Calculated properties

VZnGa2 [I-4m2], +2.4% uniaxial strain along [001] by r2SCAN => mean transverse strain -0.355 %